Calculated properties

| compound | space group | case | method | remark | result |
|---|---|---|---|---|---|
| rhombohedral WS2 | - | -0.5% axial strain in the [11-20] direction | GFN1-xTB (tight binding) | doubtful: it relaxed to a cell whose proportions differ from the given one's by over 8% | strain energy per atom 0.261 meV atom⁻¹; uniaxial stress (+ tensile, − compressive) -1.006 GPa |
| trigonal InAl2P2Sb | No. 156 | biaxially strained by +3.6% in the (0001) plane | PET-OMAD-S (machine-learned potential) | - | strain energy per atom 22.73 meV atom⁻¹; mean in-plane stress (negative in compression) 3.923 GPa |
| trigonal silver aluminum sulfide AgAlS2 | No. 156 | applied [0001]–[11-20] shear of +1.12% | MACE-MPA-0 (machine-learned potential) | - | strain energy per atom 0.144 meV atom⁻¹; shear stress τ 0.224 GPa |
| orthorhombic tin silicide Sn3Si2 | No. 44 | [010] axis strained by +1%, remaining dimensions unchanged | hybrid DFT (HSE06) | - | strain energy per atom 1.007 meV atom⁻¹; uniaxial stress (+ tensile, − compressive) 1.133 GPa |